## Si0.5Ge0.5(100)-(2×1), with one Cl on each dimer atom, etch step (*Ge)2(*SiCl)GeCl + Cl(g) → Ge-Cl-Si, with the radical bridging the two atoms whose bond has parted (Cl• breaking the Ge-Si dimer bond, from the Ge side), one Ge whose initial neighbour distances are Cl 2.16, Ge 2.44, Ge 2.45, Si 2.47 Å, in a 1.22 nm² cell
RPBE//r2SCAN+rVV10 results
remark: not checked against measurements; its electronic state is in doubt; one random arrangement of the alloy; other bonds change too; without the halogen atom's spin-orbit coupling
ΔE from the separated reactants to the product: -0.69 eV